Crystal & Case & Theory & Remark & Result \\
\hline
the gas-phase reaction Hf(OMe)4(CO) → Hf(OMe)4 + CO & - & ωB97M(2)//PBE0-D3(BJ) & not checked against measurements & BDE_298 6.5 kJ mol⁻¹ \\
first transition state in the aqueous cleavage of the Si-O bond of Si(OH)3-OSiF3 (a cluster model of SiO2) by acid hydrolysis with H3O⁺ & 3 further explicit waters, etchant at 1 mol/L, associative path; at this point: Si-O forms & ωB97M-V/SMD//B3LYP-D4 & - & Si(central)–O(leaving) Wiberg index 0.61; IAO-derived charge of the silicon center 1.93 e; IAO-derived partial atomic charge on the O being displaced -1.02 e; Wiberg bond index of the forming Si–O bond 0.19 \\